DFT results

Compound & Space group & Case & Theory & Result & measured \\
\hline
La2SiO4Te & #57 & substitutional Ca on the La site (Ca_La) & the study of a defect (r²SCAN, against HSE06's band edges, with one trapped carrier's self-interaction removed) & defect formation energy for a midgap Fermi level, minimized over the allowed atomic chemical potentials -0.56 eV; acceptor-related photoluminescence band maximum ħω_max 1.88 eV & - \\
CuAu3Be4 & R3 & (3-1-21) surface & r2SCAN & surface energy 1.45 J/m² & - \\
Li3PSe4 & Pmn21 & start: r²SCAN & G0W0 from r²SCAN & G0W0-corrected r2SCAN minimum direct band gap 3.86 eV; G₀W₀/r²SCAN gap difference E_g(direct) − E_g(fundamental) 0.09 eV & - \\
ScAu3Zn2 & #164 & - & r2SCAN & density 12.46 g/cc; signed distance to the hull of all other phases (positive above) 39 meV/atom; crystal binding energy relative to isolated atoms 3.37 eV per atom; electronic density of states at the Fermi level N(E_F) 0.39 per eV per atom & - \\
MgMnGa2N4 & #31 & - & r2SCAN & ΔE_f -0.55 eV per atom & - \\
ferroelectric orthorhombic ZrO2 & - & - & r2SCAN & shear modulus 107 GPa; Young's modulus (Y) 273 GPa & ZrO2 (monoclinic, P21/c): shear modulus 96.3 GPa (polycrystal, 298 K); ZrO2 (phase not stated): Young's modulus 190 GPa (298 K) \\
InGaO3 & #148 & - & HSE06 & computed bandgap 3.42 eV & InGaO3 (β-Ga2O3 type, C2/m): band gap 3.3 eV (approximate) \\
Fe2CoSn3 & Cmmm & (041) surface & r2SCAN & surface energy 1.05 J/m² & - \\
Sc5GeS5 & #12 & - & r2SCAN & elongation of the equilibrium morphology 1.02; equilibrium crystal shape (ECS) flatness 1.1; percentage of total facet area from the dominant form in the equilibrium morphology 36 %; mean specific surface energy of the Wulff polyhedron 0.67 J/m²; formation energy of a 5 nm nanoparticle -1.855 eV per atom; equilibrium crystal shape (ECS) sphericity Ψ 0.82 & - \\
K3NaO & #221 & (111)-oriented surface & r2SCAN & workfunction 2.33 eV & - \\
BaSnF6 & #148 & - & r²SCAN, averaged at 300 K, over all directions & avg. m_h* 17.00 m0 & - \\
Sc2AgZn & #123 & (102)-oriented surface & r2SCAN & surface energy 1.36 J/m² & - \\
cubic perovskite RbUO3 & - & - & r2SCAN & compression modulus 145 GPa & - \\
CaBi2Se4 & Imma & - & r2SCAN & computed bandgap 1.39 eV & - \\
Sc3RuC4 & Immm & (112) surface & r2SCAN & workfunction 3.49 eV & - \\
Ga2Al7 & #166 & - & r2SCAN & density 3.72 g/cc; crystal binding energy relative to isolated atoms 3.40 eV per atom; electronic density of states at the Fermi level N(E_F) 0.354 per eV per atom & - \\